Computed values

At the DFT-r2SCAN level, Au2Ag3Ba8 in Cmmm shows a main component Vzz of the EFG tensor at Au of 5.14 ×10²¹ V/m², an EFG asymmetry parameter η at the Au site of 0.66, a size of the Au NMR quadrupolar coupling CQ of 68.0 MHz and a highest-frequency Au NQR line of 36.3 MHz.
At the DFT-r2SCAN level, ZnPtSr2 in P21/m shows a main component Vzz of the EFG tensor at Pt of 12.1 ×10²¹ V/m² and an EFG asymmetry parameter η at the Pt site of 0.81.
At the DFT-r2SCAN level, InCa5Si2 in I4/mcm shows a main component Vzz of the EFG tensor at In of -8.75 ×10²¹ V/m², an EFG asymmetry parameter η at the In site of 0.00, a size of the In NMR quadrupolar coupling CQ of 163 MHz and a highest-frequency In NQR line of 27.2 MHz.
At the r²SCAN+rVV10 level, PtIrBa3 in R-3m shows a main component Vzz of the EFG tensor at Ir of 20.4 ×10²¹ V/m², an EFG asymmetry parameter η at the Ir site of 0.00, a size of the Ir NMR quadrupolar coupling CQ of 402 MHz, a highest-frequency Ir NQR line of 201 MHz, a main component Vzz of the EFG tensor at Pt of 0.69 ×10²¹ V/m² and an EFG asymmetry parameter η at the Pt site of 0.00.